Calculated properties

Experimentally, ZnTe (F-43m) has a formation enthalpy of -28.1 kcal/mol (298 K).
Task: estimate the r2SCAN+rVV10 result for zinc telluride [Im-3].
Answer: formation energy 0.03 eV atom⁻¹

Q: What does DFT (r2SCAN) give for Ag5H2F12 [P21/c]?
A: The bulk modulus B is 48 GPa.

Task: estimate the r2SCAN+rVV10 result for the (100) surface of CsRbCu4F12 [P21].
Answer: surface energy σ 0.70 J/m²

Q: What does derived from ABINIT (r2SCAN) and from the RPA on formation and cohesion (on r2SCAN's orbitals) give for La3RhSe2 [P-3m1]?
A: The ΔEf(RPA) − ΔEf(DFT) is 0.15 eV atom⁻¹.